Computed values

cubic ScPtP (F-43m) / DFT (PBEsol) / lowest q = 0 optical phonon frequency ν_opt (minus sign if imaginary) 198.4 1/cm
rhombohedral GeBi2Se4 (R-3m), under an applied pressure of 1 GPa / rVV10 / lowest q = 0 optical phonon frequency ν_opt (minus sign if imaginary) 29.07 1/cm